Task: estimate the r2SCAN with semicore states result for an O atom (bonded to 3 Ga at 1.85 to 1.89 Å) (the 3rd highest in coupling of 3 such) in amorphous Ga-Zn oxide (Ga:Zn = 5:1) (defect-free, quenched sample 6) (remark: such values missed their lab check; a learned potential made the glass).
Answer: quadrupole coupling C_Q of ¹⁷O 5.04 MHz

Task: estimate the B3LYP-D4/C-PCM result for TS2 (Si(OSiH3)F2-OSiH3 + H3PO4, Si–O cleavage, SiO2 cluster model, aq.) (1 further explicit water, etchant at 1 mol/L, associative path; at this point: Si-O breaks and H transfer).
Answer: Si-O distance (bond to the leaving group) 1.850 Å and magnitude of the imaginary frequency 714 cm-1

Q: What does r2SCAN ΔSCF on r2SCAN+rVV10 geometries give for a Ru atom (in O4Ru; bonded to 4 O) of reacted RuO4 (inserted into a surface Si-Si bond) on Si(100)-p(2×2) (clean, buckled dimers) (coverage = 0.85/nm2) (remark: its lab check passed, but had no case like this; its calibration, in a metal, may not carry over; other products may be lower; less sure, as electrons probably drifted into a level that the hole pulls down; about the mean of a spin-split line; less sure for a transition metal in a compound)?
A: The core-level Ru 3d5/2 binding energy (from the vacuum level of the adsorbate-free surface, calibrated to one measured line) is 285.96 eV.

Task: estimate the r2SCAN+rVV10 result for S diffusion along the coherent interface of Cu(111) with two sheets of h-BN (matched at 1:1 surface cells, rotated by 0°, BN strained by 0.7% and 0.7%) (remark: the same calculation in r2SCAN missed its lab check; an idealized interface).
Answer: activation energy including any defect formation (along [-101]) 1.11 eV, activation energy including any defect formation (along [1-21]) 1.11 eV, activation energy in the easiest direction minus the bulk's -0.48 eV and activation energy in the easiest direction minus the bulk's, plus the segregation energy -2.01 eV

Q: What does HSE06 on r2SCAN geometries give for an O atom (bonded to 1 In and 2 Zn; 2.60 Å from the defect) at an O vacancy holding one H (charge -1; as H on metal; the missing O was bonded to 2 In and 2 Zn; nearest metals Zn at 1.8 Å, In at 1.8 Å, Zn at 2.3 Å, In at 2.3 Å and Zn at 3.3 Å) in indium zinc oxide (amorphous, 2 In per 1 Zn) (remark: such values missed their lab check; a learned potential made the glass; the structure isn't a minimum in HSE06; it may ionize in a larger cell; metals trap two of the electrons, and in HSE06 such forms are almost never as stable as charge +1)?
A: The quadrupole coupling C_Q of ¹⁷O is 3.81 MHz.

Task: estimate the HSE06-D3(BJ)//r2SCAN+rVV10 result for the etch step (*Ge)2(*GeH)GeF + F(g) → (*Ge)(*GeH)GeF2 + *Ge• (F• breaking the Ge-Ge back bond) on dimer-reconstructed Ge(100)-(2×1) surface with each dimer atom capped by one H (lateral cell area of 1.28 nm²) (remark: not checked against measurements; its electronic state is in doubt).
Answer: reaction energy (from the separated reactants to the product, at the best site found) -2.89 eV

Task: estimate the PBEsol on rescaled r2SCAN geometries result for a free-standing 2.31 nm thick (111) film of TiAl (P4/mmm) (indices of the four-atom cell, 10 atomic layers) (remark: not checked against measurements).
Answer: excess energy over the bulk crystal (0 K) 0.162 eV/atom and excess energy per nominal surface area (0 K) 1.89 J/m²

Task: estimate the rev-vdW-DF2 result for the AbbA BaC-stacked HfSSe/GaSe heterobilayer with HfSSe on top, ordered S-Hf-Se from the bottom (site order bottom to top, uppercase = anion, coherently strained layers) (remark: not checked against measurements).
Answer: calculated band gap 0.84 eV

Q: What does PBEsol ΔSCF on r2SCAN+rVV10 geometries give for a surface Zr atom (bonded to 6 O, and to C of the adsorbate; 0.9 Å below the adsorbate-free surface's top heavy atom) beside intact adsorbed ZnEt2 on bare monoclinic ZrO2(-111) (coverage 0.75 per nm²) (remark: its lab check passed, but had no case like this; less sure for a transition metal in a compound)?
A: The core-level Zr 3d5/2 binding-energy shift (relative to the substrate's own line) is -0.05 eV.

Task: estimate the r2SCAN+rVV10 result for the reaction Bi(CH3)3(g) → Bi(CH3)2* + CH3* (dissociative adsorption) at the two atoms of one dimer (bare As and bare As) on clean GaAs(001) with the c(4×4)β reconstruction (for the centre dimer of a block in a cell of 1.28 nm²).
Answer: length of the new Bi-As bond in the product 2.76 Å and length of the new C-As bond in the product 1.97 Å

Q: What does binary-encounter-Bethe (BEB) theory on G0W0 levels//ωB97X-D3(BJ) give for gaseous InMe(NHMe) (name: methyl(methylamido)indium) (remark: not checked against measurements)?
A: The electron energy at the peak of the ionization cross section is 72 eV.

Task: estimate the r2SCAN with semicore states result for a Zn atom (bonded to 4 O at 1.86 to 2.00 Å) in gallium zinc oxide (amorphous, 1 Ga per 1 Zn) (defect-free quenched configuration #4) (remark: such values missed their lab check; a learned potential made the glass).
Answer: quadrupole coupling C_Q of ⁶⁷Zn -14.7 MHz